| crystal | case | theory | remark | result |
|---|---|---|---|---|
| Si(100)-(2×1), with one H on each dimer atom | Hf atom (in Br3Hf; bonded to 3 Br, and to Si of the surface) of the adsorbed product of the step Si-H* + HfBr4 → Si-HfBr3* + HBr, coverage 0.85 per nm² | r2SCAN ΔSCF on r2SCAN+rVV10 geometries | not checked against measurements; the product may have lower forms; less sure for a transition metal in a compound | initial-state term of ΔEB(Hf 4f7/2) relative to Hf attached to 4 Br in HfBr4 gas -0.41 eV |
| hydroxylated (-111) surface of monoclinic HfO2 with 2.3 terminal and 2.3 bridging OH groups per nm² | surface Hf atom (bonded to 6 O, and to N of the adsorbate; 1.7 Å below the adsorbate-free surface's top heavy atom; one of 2 alike) beside the adsorbed product of the step O-Hf(NEtMe)3* → O-Hf(NEtMe)(NMeCHMe)* + HNEtMe (earlier: Hf(NEtMe)4 binds at O-H and loses NEtMe as HNEtMe), surface coverage 0.76 nm⁻² | r2SCAN ΔSCF on r2SCAN+rVV10 geometries | its lab check passed, but had no case like this; the product may have lower forms; less sure for a transition metal in a compound | initial-state part of BE(Hf 4f7/2) − BE(substrate Hf 4f7/2) -0.06 eV |
| NH2/NH-terminated a-Si3N4 (4.3 NH2 nm⁻², 4.3 NH nm⁻²) | Hf atom (bonded to 4 Cl, and to 2 N of the surface) of intact adsorbed HfCl4, surface coverage 0.86 nm⁻² | r2SCAN ΔSCF on r2SCAN+rVV10 geometries | not checked against measurements; one small patch, and a learned potential made the glass; the surface is metastable, as it has a lower form; less sure for a transition metal in a compound | initial-state term of ΔEB(Hf 4f7/2) relative to Hf attached to 4 Cl in HfCl4 gas -1.75 eV |